Simulation summary

Q: What does r2SCAN give for tetragonal YZnBC (space group #129)?
A: The atomic volume is 13 Å³ per atom.

Task: estimate the LDA result for CsZnBiBr6 (space group P312).
Answer: lowest zone-center optical phonon frequency (negative if imaginary) 18.24 cm-1, average high-frequency dielectric constant 3.838, long-wavelength refractive index n$_∞$ averaged over polarisation directions 1.959 and refractive index difference n$_e$ − n$_o$ -0.271

Q: What does r²SCAN+D3(BJ) give for trigonal Sb$_5$AsP$_6$ (space group #157)?
A: The electronic density of states near the Fermi level (within about 0.4 eV) is 0.146 states/eV per atom, the maximum zone-centre vibrational frequency of the computational cell is 373.1 cm-1 and the mixing enthalpy with respect to P-3m1 AsP and P-3m1 SbP is 6.339 meV/atom.

Q: What does HISS+SOC give for rhombohedral Ba$_2$LaNbO$_6$ (space group #148)?
A: The computed lowest direct band-gap energy E$_{dir}$ is 5.452 eV.

Task: estimate the HISS result for HfFe2Pd9 (space group P-3m1) (remark: not the ground state).
Answer: magnetic moment per atom 0.7 μ_B/atom

Task: estimate the Vashishta (force field) result for InP (shear strain of +3.6% between the [001] and [110] directions).
Answer: strain-induced change in total energy 3.779 meV/atom and σ$_{shear}$ 1.328 GPa

Q: What does r2SCAN give for rhombohedral Lu$_3$S$_2$ (space group #166)?
A: The atomic volume is 22 Å³ per atom.

Q: What does r2SCAN give for hexagonal NbSe$_2$ (space group #194) (in the unit cell of CuSe$_2$)?
A: The ρλ product along [001] is 11.31 10⁻¹⁶ Ω m².

Q: What does r²SCAN+D3(BJ) give for rhombohedral V$_4$SeS$_7$ (space group #160)?
A: The ΔE$_f$ is -1.1 eV per atom.

Task: estimate the optB88-vdW result for rhombohedral CdAlSbSe (space group #160).
Answer: ΔE$_f$ -0.5 eV per atom

Task: estimate the PBEsol result for orthorhombic Na$_2$ZnCl$_4$ (space group #65).
Answer: atomic volume 24 Å³ per atom

Q: What does HSE06 give for rhombohedral MoHf$_2$S$_6$ (space group #148) (remark: doubtful: it includes the strain energy of another functional's geometry)?
A: The ΔE$_f$ is -1.3 eV per atom.

Q: What does r2SCAN give for VFeCoGa (space group F-43m) (+1.6% biaxial strain in the (001) plane) (remark: doubtful)?
A: The electronic density of states near the Fermi level (within about 0.2 eV) is 0.562 states/eV per atom, the Fermi velocity averaged over the Fermi surface is 2.056 10⁵ m/s, the spin polarization ratio near the Fermi energy is 57.76 %, the maximum atom-resolved spin moment is 1.153 μB, the strain-induced change in total energy is 2.489 meV/atom and the mean in-plane stress σ$_∥$ (positive = tensile) is 2.369 GPa.

Task: estimate the HSE06 result for cubic Ti$_6$PdPt (space group #200).
Answer: lowest zone-center optical phonon frequency (negative if imaginary) 126.8 cm-1

Q: What does r2SCAN give for BiGaO2S (space group P4mm)?
A: The a is 3.780 Å, the c is 5.647 Å, the ρ is 7.053 g/cm³ and the average nearest-neighbor distance ⟨d$_{NN}$⟩ is 2.119 Å.

Q: What does r²SCAN+D3(BJ) give for trigonal NbSn$_3$S$_8$ (space group #164) (under 2 GPa)?
A: The electronic density of states near the Fermi level (within about 0.4 eV) is 0.287 states/eV per atom.